Crystal; Symmetry; Case; Method; Remark; Result
CaPtH2; R-3m; -; DFT (r2SCAN); -; harmonic average of the effective mass of holes over crystal directions 0.336 m_e
Pt4I5Br3; P1; -; DFT-PBEsol; -; "aggregate shear-wave velocity V_S 1.012 km/s; elastic-constant Debye temperature T_D 106.7 K"
C2ClNO; P-1; at 6 GPa; rVV10; without LO-TO splitting; highest optical phonon frequency at Γ 2237 1/cm
Sc2NiAl; P4/mmm; -; DFT (r2SCAN); without LO-TO splitting; highest optical phonon frequency at Γ 287 1/cm
InMoO4F; C2/m; at 1.5 GPa; DFT-PBEsol; -; calculated E_g (direct) 3.934 eV
BaPtO3; C2/m; -; hybrid DFT (HSE06); -; calculated E_g 3.53 eV
ordered Ba0.5Sr0.5; Pm-3m; -; DFT (r2SCAN); -; "mean density of states in a window of roughly ±0.2 eV centred on E_F 1.449 states/eV per atom; average v_F 2.696 10⁵ m/s; Voigt–Reuss–Hill shear modulus 5.36 GPa; VRH-averaged elastic modulus E 13.58 GPa; C11 12.73 GPa; C12 8.27 GPa"
HfRuAl2; F-43m; -; DFT (r2SCAN); without LO-TO splitting; highest optical phonon frequency at Γ 345 1/cm